At the r²SCANh level, palmierite-type Nb2Ba3O8 shows an electronic dielectric constant of 3.45, a frequency of the softest optical mode at the Brillouin-zone center of -46 cm^-1 and a highest zone-centre vibrational frequency including the LO shift of 888 cm^-1. According to r²SCANh, Ta4Rb2O11 [R-3c] has an electronic dielectric constant of 4.73, a frequency of the softest optical mode at the Brillouin-zone center of 66 cm^-1 and a highest zone-centre vibrational frequency including the LO shift of 913 cm^-1. According to PBEsol+U, on the structure from r²SCAN, MnMg3Te4 [P-4m2] has an electronic dielectric constant of 5.84. At the r2SCAN meta-GGA level, K2ZnSi2O6 [C2221] shows an electronic dielectric constant of 2.56, a frequency of the softest optical mode at the Brillouin-zone center of 41 cm^-1, a highest zone-centre vibrational frequency including the LO shift of 1078 cm^-1 and a mean polar phonon frequency of 88 cm^-1.